crystal & symmetry & case & functional & remark & result \\
\hline
ordered In0.75Al0.25As & P-43m & point defect Cr(Al), alloy with an ordered atomic arrangement & DD-RSH-CAM & a charge may not be stable; this method missed its lab check & highest stable charge 1 e \\
monoclinic zirconium(IV) oxide & P21/c & point defect P(i) & r2SCAN with HSE06 band edges & a lower state may be missing & highest stable charge 5 e; lowest stable charge -3 e \\